Calculated properties

At the PBEsol level, VBC in P-6m2 (on the lattice of MoBC) shows a density of states N(E) averaged over approximately E_F ± 0.2 eV of 0.687 states/eV per atom and a ⟨v_F⟩ of 3.431 10⁵ m/s.
According to PBEsol, Hf3Sn in Fm-3m has a density of states N(E) averaged over approximately E_F ± 0.2 eV of 1.563 states/eV per atom and a ⟨v_F⟩ of 2.140 10⁵ m/s.
At the r²SCAN+SOC level, Na₂PdAgF₆ in #225 shows a density of states N(E) averaged over approximately E_F ± 0.2 eV of 0.383 states/eV per atom.
At the r²SCAN+rVV10 level, TaReS2Te2 in P3m1 shows a density of states N(E) averaged over approximately E_F ± 0.2 eV of 0.760 states/eV per atom.
According to PW91, HfNbC2 in P-6m2 (on the lattice of TiNbC2) has a density of states N(E) averaged over approximately E_F ± 0.2 eV of 0.619 states/eV per atom and a ⟨v_F⟩ of 3.283 10⁵ m/s.
At the PBEsol level, a sheet of NbW3S8 (-2.4% uniaxial strain along a shortest lattice vector) shows a density of states N(E) averaged over approximately E_F ± 0.2 eV of 0.354 states/eV per atom, a strain energy per atom of 8.124 meV atom⁻¹ and a 2D uniaxial stress σ (positive in tension) of -3.477 N/m.
At the PBE level, Ti₃Al₅ in #47 (-2% uniaxial strain along [100]) shows a density of states N(E) averaged over approximately E_F ± 0.2 eV of 0.566 states/eV per atom.
At the PBEsol level, AuCuSnBi in P3m1 shows a density of states N(E) averaged over approximately E_F ± 0.2 eV of 0.438 states/eV per atom.
At the PBEsol level, Mn2AlP3 in P-6m2 (at 9 GPa) shows a density of states N(E) averaged over approximately E_F ± 0.2 eV of 0.748 states/eV per atom.
At the PBE+rVV10L level, CoSe in #194 (+0.5% uniaxial strain along [0001]) shows a density of states N(E) averaged over approximately E_F ± 0.2 eV of 0.924 states/eV per atom.
According to LDA, NiIn₄ in #139 has a density of states N(E) averaged over approximately E_F ± 0.2 eV of 0.471 states/eV per atom.
At the PBEsol level, Au₂CdSiSe₄ in #82 (remark: doubtful) shows a density of states N(E) averaged over approximately E_F ± 0.2 eV of 0.017 states/eV per atom.
According to r²SCAN+rVV10, ordered Sn₀.₅Ge₀.₅Te₂ in #164 (remark: doubtful) has a density of states N(E) averaged over approximately E_F ± 0.2 eV of 0.638 states/eV per atom.
According to PBE, Sc₃CoBC₃ in #8 (+0.75% uniaxial strain along [100]) has a density of states N(E) averaged over approximately E_F ± 0.2 eV of 0.439 states/eV per atom, a strain energy per atom of 0.427 meV atom⁻¹ and a tension-positive uniaxial stress of 1.903 GPa.
According to r2SCAN, Mn2P in P-62m (no spin) (remark: doubtful: the average over energy may be far from the value at the Fermi level itself, and can even change the other way) has a density of states N(E) averaged over approximately E_F ± 0.2 eV of 0.971 states/eV per atom.
According to PBEsol, Mn₂NiHgAl₄ in #47 has a density of states N(E) averaged over approximately E_F ± 0.2 eV of 0.491 states/eV per atom, a spin polarization ratio near the Fermi energy of -8.84 % and a maximum site-projected spin moment of 2.440 Bohr magnetons.
At the BLYP level, ZnSe in #194 shows a density of states N(E) averaged over approximately E_F ± 0.2 eV of 0.218 states/eV per atom and a ⟨v_F⟩ of 2.955 10⁵ m/s.
According to r²SCAN+rVV10, TiCo in P-6m2 has a density of states N(E) averaged over approximately E_F ± 0.2 eV of 1.234 states/eV per atom and a ⟨v_F⟩ of 2.404 10⁵ m/s.
According to SCAN, Pd2GeSi in P4/mmm has a density of states N(E) averaged over approximately E_F ± 0.2 eV of 0.446 states/eV per atom and a ⟨v_F⟩ of 7.051 10⁵ m/s.
According to r²SCAN+rVV10, TaMoS3Se in P3m1 (+1.6% biaxial strain in the (0001) plane) has a density of states N(E) averaged over approximately E_F ± 0.2 eV of 0.405 states/eV per atom, a strain energy per atom of 7.768 meV atom⁻¹ and a half-trace of the in-plane stress tensor (compression negative) of 4.009 GPa.
At the RPBE level, LiAg₂Cd in #225 (on the lattice of ScAg2Cd) shows a density of states N(E) averaged over approximately E_F ± 0.2 eV of 0.353 states/eV per atom and a ⟨v_F⟩ of 10.56 10⁵ m/s.
According to r²SCAN+rVV10, PbSiCSn in #25 (+1% uniaxial strain along [010]) has a density of states N(E) averaged over approximately E_F ± 0.2 eV of 0.253 states/eV per atom and a ⟨v_F⟩ of 9.345 10⁵ m/s.
At the PBE level, RbMoRuAs₂ in #119 (+0.8% uniaxial strain along [110]) shows a density of states N(E) averaged over approximately E_F ± 0.2 eV of 0.610 states/eV per atom, a strain energy per atom of 0.150 meV atom⁻¹ and a tension-positive uniaxial stress of 0.435 GPa.
According to PBE+D3(BJ), AlNbAs₂Br₂ in #10 has a density of states N(E) averaged over approximately E_F ± 0.2 eV of 0.479 states/eV per atom.